DFT results

r2SCAN gives the point defect Br$_{Cl}$ in a sheet of cadmium chloride (CdCl$_2$) (substituted fraction x = 1/24) a ΔE$_{sub}$ of 0.3 eV. WC gives S substituting for N in Al6C3N2 (space group R-3m) (1 in 6) (remark: doubtful: it includes the strain energy of another functional's geometry) a ΔE$_{sub}$ of 1.8 eV. PBEsol gives the point defect Hf$_{La}$ in rock-salt lanthanum monotelluride (substituted fraction x = 1/16) (remark: doubtful: it includes the strain energy of another functional's geometry) a ΔE$_{sub}$ of 3.1 eV. PBE+D3 predicts that S substituting for Se in CdHg2SeTe2 (space group P3m1) (1 in 4) (remark: doubtful: it includes the strain energy of another functional's geometry) has a ΔE$_{sub}$ of 0.0 eV. WC gives the point defect Bi$_{As}$ in thortveitite-type magnesium pyroarsenate (substituted fraction x = 1/6) (remark: doubtful: it includes the strain energy of another functional's geometry) a ΔE$_{sub}$ of 2.6 eV. PET-OMAD-S (machine-learned potential) gives As substituting for Ge (site 2 of 2) in R8 Ge (space group R-3) (1 in 32) a ΔE$_{sub}$ of 0.2 eV. PBE predicts that Sn substituting for As (3-fold site) in RbLaAl2As2 (space group Pm) (1 in 8) has a ΔE$_{sub}$ of 1.2 eV. PET-OMat-S (machine-learned potential) gives the point defect Ga$_{Al}$ (site 3 of 4) in TiTaAl$_4$ (space group Amm2, #38) (substituted fraction x = 1/24) a ΔE$_{sub}$ of 0.1 eV. r2SCAN predicts that Ta substituting for Sb in LaSbO4 (space group Pbcn) (1 in 8) has a ΔE$_{sub}$ of -5.5 eV. PBEsol predicts that the point defect Nb$_{Ta}$ (next to 7 Ge and 3 Si) in Ta$_3$Ge$_5$Si (space group C2, #5) (substituted fraction x = 1/9) has a ΔE$_{sub}$ of -0.4 eV. RPBE+D3 gives the point defect Ge$_{As}$ in ilmenite-type lithium metaarsenate (space group R$\bar{3}$, #148) (substituted fraction x = 1/8) (remark: doubtful: it includes the strain energy of another functional's geometry) a ΔE$_{sub}$ of 0.8 eV. SevenNet-0 (machine-learned potential) gives the point defect Ga$_{Si}$ (site 2 of 2) in GeSi$_5$N$_8$ (space group I$\bar{4}$, #82) (substituted fraction x = 1/10) a ΔE$_{sub}$ of 2.7 eV. LDA gives the point defect Ge$_{Sb}$ in Al$_2$PSb (space group P$\bar{4}$m2, #115) (substituted fraction x = 1/8) (remark: doubtful: it includes the strain energy of another functional's geometry) a ΔE$_{sub}$ of 0.8 eV. PET-OMat-S (machine-learned potential) predicts that the point defect B$_{N}$ in Hf$_4$C$_3$N (space group Cmmm, #65) (substituted fraction x = 1/4) has a ΔE$_{sub}$ of 3.1 eV. MACE-MPA-0 (machine-learned potential) gives the point defect Ba$_{Rb}$ in rubidium (Rb) (space group Im$\bar{3}$m, #229) (substituted fraction x = 1/32) a ΔE$_{sub}$ of 0.6 eV. PBEsol predicts that In substituting for Sn in Hf2CSn MAX phase (space group P63/mmc) (1 in 8) has a ΔE$_{sub}$ of 0.2 eV. PBEsol gives the point defect W$_{Mo}$ (next to 2 S, 1 Se and 3 Te) in a sheet of Mo$_4$SeS$_3$Te$_4$ (substituted fraction x = 1/16) a ΔE$_{sub}$ of 0.4 eV. r2SCAN predicts that the point defect Cu$_{Ag}$ in L12-ordered AgAu$_3$ (substituted fraction x = 1/8) has a ΔE$_{sub}$ of 0.2 eV. r2SCAN predicts that the point defect Se$_{Sb}$ in InAlSb$_2$ (space group P$\bar{4}$m2, #115) (substituted fraction x = 1/16) (remark: doubtful: it includes the strain energy of another functional's geometry) has a ΔE$_{sub}$ of -0.1 eV. PET-OMAD-S (machine-learned potential) gives the point defect Te$_{As}$ in pyrite-type silicon diarsenide (substituted fraction x = 1/16) a ΔE$_{sub}$ of 0.5 eV. PBEsol predicts that Sb substituting for Cd (site 1 of 2) in MgCd2ZnO4 (space group P3m1) (1 in 8) (remark: doubtful) has a ΔE$_{sub}$ of 0.5 eV. SCAN predicts that Br substituting for S in wurtzite CdS (space group P63mc) (1 in 18) (remark: doubtful: it includes the strain energy of another functional's geometry) has a ΔE$_{sub}$ of 1.0 eV. r2SCAN gives Ta substituting for Zr in Ba2ZrTiO6 (space group Fm-3m) (1 in 4) (remark: doubtful) a ΔE$_{sub}$ of 1.8 eV. MACE-MPA-0 (machine-learned potential) predicts that Si substituting for Ga in CuPt-ordered InGaAs2 (space group R3m) (1 in 7) has a ΔE$_{sub}$ of 1.1 eV.